{"formula": "orthorhombic germanium(II) sulfide", "sg": "No. 62", "case": "freestanding sheet, layer count 1", "xc": "rev-vdW-DF2", "average nearest-neighbor distance ⟨d_NN⟩ [Å]": 2.417, "z_max − z_min of the atomic positions [Å]": 2.579, "unit-cell parameter a [Å]": 3.670, "cell length b [Å]": 4.351}
{"formula": "zinc blende indium monobismuthide", "case": "(110)-oriented surface, film thickness 11.9 Å", "xc": "GGA-PBE", "ionization energy [eV]": 4.05}
{"formula": "Mg₁₄ZnGa", "sg": "No. 38", "xc": "GGA-PBE", "unit-cell parameter a [Å]": 10.06, "cell length b [Å]": 6.352, "c-axis lattice parameter [Å]": 10.93}
{"formula": "IrPt₂", "sg": "No. 71", "case": "(001)-oriented surface, film thickness 4.2 Å", "xc": "GGA-PBE", "electron work function [eV]": 5.46}